Simulation summary

compound  case  theory  remark  result
SiOCH, modeled as methylated amorphous SiO$_{2}$ with 2.8 Si-CH$_{3}$ and 1.4 OH per nm²  reaction OH* + FC6H4NH2 → C6H5FN* + H2O, 1.45 nm² cell  r2SCAN+rVV10  one patch of a glass that a learned potential made; the slab may have a lower form  Bader charge on the reacting Si atom in the transition state 3.32 e; Bader charge on the reacting O atom in the transition state -1.29 e; Bader charge on the reacting N atom in the transition state -1.46 e; Bader charge on the reacting H atom in the transition state 0.57 e
[1$\bar{2}$10]-tilt (30$\bar{3}$4) symmetric grain boundary in hexagonal close-packed ruthenium  -  DFT (r2SCAN)  -  radius of the largest empty sphere, measured to the nearest atom center 2.23 Å
an isolated pair of neutral Ti and Au atoms  lowest electronic state found  scalar-relativistic r2SCAN  -  highest occupied molecular orbital energy at a separation of 0.3 Å -5.37 eV; highest occupied molecular orbital energy at a separation of 0.35 Å -4.21 eV; highest occupied molecular orbital energy at a separation of 0.4 Å -2.91 eV; highest occupied molecular orbital energy at a separation of 0.45 Å -2.85 eV; highest occupied molecular orbital energy at a separation of 0.5 Å -3.25 eV; highest occupied molecular orbital energy at a separation of 0.6 Å -3.95 eV
low-density a-InGaZnO$_{4}$ (ρ = 5.53 g/cm³)  O atom (bonded to 1 In and 1 Ga at 1.80 to 2.01 Å), defect-free, quenched sample 4  HSE06 on r2SCAN geometries  such values missed their lab check; a learned potential made the glass  ¹⁷O NMR quadrupolar coupling parameter C_Q 5.83 MHz
c-boron phosphide  interstitial Si atom, charge +2, no free-carrier scattering, 1e20 defects/cm³  HSE06 (partly with r2SCAN force constants) + T-matrix and Boltzmann transport  the same calculation in r2SCAN missed its lab check on dopants that give free carriers; from a small supercell, whose images affect the defect strongly; the force constants are rough  mean phonon relaxation rate due to defect scattering at 1.5 THz 0.10 ns⁻¹; mean phonon relaxation rate due to defect scattering at 2 THz 0.34 ns⁻¹; mean phonon relaxation rate due to defect scattering at 3 THz 2.2 ns⁻¹; mean phonon relaxation rate due to defect scattering at 4 THz 10 ns⁻¹; mean phonon relaxation rate due to defect scattering at 6 THz 230 ns⁻¹; mean phonon relaxation rate due to defect scattering at 8 THz 140 ns⁻¹
a-MoO$_{3}$ surface (4.1 OH nm⁻²) representing the native oxide of molybdenum  reaction Mo(NtBu)2(NMe2)2 → Mo(NtBu)2(NMe2)* + NMe2* (Mo(NtBu)2(NMe2)2 = bis(tert-butylimido)bis(dimethylamido)molybdenum), 1.46 nm² cell  rev-vdW-DF2//r2SCAN+rVV10  r2SCAN+rVV10 missed its lab check on barriers; from a constrained structure, not a true saddle; one patch of a glass that a learned potential made  transition-state energy relative to the separated reactants -0.66 eV
bare C54-phase TiSi$_{2}$(001)  surface Si atom (bonded to Si and 4 Ti, and to C of the adsorbate; level with the adsorbate-free surface's top heavy atom) beside reacted hexafluorobutadiene (split into C4F3 (on Si and Ti) and 3 × F (on Ti)), coverage 0.64 per nm²  r2SCAN on r2SCAN+rVV10 geometries  the thin slab distorts; the surface is metastable, as it has a lower form; other products may be lower  ground-state Bader charge of Si 0.21 e; QTAIM charge of Si in the presence of the core hole, including the hole's charge -0.36 e
amorphous gallium zinc oxide with an atomic Ga:Zn ratio of 1:1  Zn atom (bonded to 4 O at 1.90 to 2.22 Å), defect-free, quenched sample 2  LAK on r2SCAN geometries  such values missed their lab check; a learned potential made the glass; the sign means little, as η is near 1  zinc-67 quadrupolar coupling C_Q 29.2 MHz
the aqueous cleavage of the Si-O bond of SiF3-OSi(OH)3 (a cluster model of SiO2) by water (helped by F⁻)  3 further explicit waters, etchant at 1 mol/L, associative path  ωB97M-V/SMD//B3LYP-D4  this method missed its lab check; the change with temperature is unreliable  Gibbs free energy barrier at 80 °C (largest rise from the reactants or any preceding minimum, including off-path minima) 76.0 kJ mol⁻¹
wurtzite CoO(0001) with 5.7 bridging OH per nm² (a model of cobalt's native oxide)  reaction Ru(dmbd)(CO)3 → C9H9O3Ru* + H* (by C-H scission; Ru(dmbd)(CO)3 = tricarbonyl(2,3-dimethylbutadiene)ruthenium), 1.40 nm² cell  r2SCAN+rVV10  not checked against measurements  reaction energy before product desorption, relative to the separated reactants -0.16 eV
the gas-phase reaction Si(CH3)2(N(CH3)2)2 + Si(OH)(NH2)3 → Si(CH3)2(N(CH3)2)(OSi(NH2)3) + HN(CH3)2  second reactant: a molecular model of a silanol on nitride; surface modeled: silicon nitride  PBE0-D3(BJ)//ωB97X-D3(BJ)  not checked against measurements  enthalpy of reaction at 298 K -66.1 kJ mol⁻¹
polar o-phase (Pca21) Hf$_{0.5}$Zr$_{0.5}$O$_{2}$ (001) film with 6 layers of metal ions and vacuum on both sides  polar axis c, Hf and Zr in alternate planes, with 1 HCl taken up on each face per 26 Å² cell, faces named by its polarization as cut  PBEsol on r2SCAN+rVV10 geometries  not checked against measurements  total energy of the corresponding bulk phase relative to the bulk m-phase (P21/c) 55.8 meV per cation
borophosphosilicate glass with a 3:2:14 molar ratio of boron to phosphorus to silicon (model composition Si$_{28}$B$_{6}$P$_{4}$O$_{75}$)  reaction Si-O + H2 → Si-H + H-O of one molecule with one Si-O bond, at one 1.62 Å bond picked for a low product, with the attacked Si bonded to 4 O, and the leaving O to 1 B and 1 Si at an angle of 121° to the bond  r2SCAN+rVV10  the glass is a bond-switching model; other bonds change too; includes a lasting rearrangement of the glass  ΔE$_{ZPE}$ (free gas + empty glass → pre-reactive complex) 0.04 eV; zero-point energy (ZPE) contribution to the transition state energy, referenced to the isolated molecule and the empty glass 0.11 eV; ΔE$_{ZPE}$ for the reaction (starting from the free gas and the empty glass) 0.26 eV
In-Ga-Zn oxide (amorphous, 1:1:2 metal atomic ratio)  O atom (bonded to 2 In and 2 Zn; 3.00 Å from the defect) at an O vacancy holding two H (charge +2; as one H on metal and a hydroxyl; the missing O was bonded to 1 In, 1 Ga and 2 Zn; nearest metals In at 2.0 Å, Zn at 2.2 Å, Zn at 2.4 Å, Ga at 2.6 Å and Zn at 3.5 Å)  DFT (r2SCAN)  such values missed their lab check; a learned potential made the glass; includes a lasting rearrangement of the glass  ¹⁷O NMR quadrupolar coupling parameter C_Q 1.12 MHz; electric field gradient asymmetry parameter 0.73
electron-induced dipolar dissociation of gaseous SbBr$_{2}$(NH$_{2}$) into SbBr$_{2}$⁺ and NH$_{2}$⁻  -  CCSD(T)//ωB97X-D3(BJ)  not checked against measurements  reaction threshold energy from thermochemistry at 0 K 10.17 eV
gas-phase reaction Si5H12 + NH3 → Si(SiH3)3(NH2) + SiH4  -  r2SCAN-D4//PBE0-D3(BJ)  not checked against measurements; the barrier from the reactants' complex may be much higher  apparent enthalpy barrier of the single step at 298 K, relative to infinitely separated reactants 156.6 kJ mol⁻¹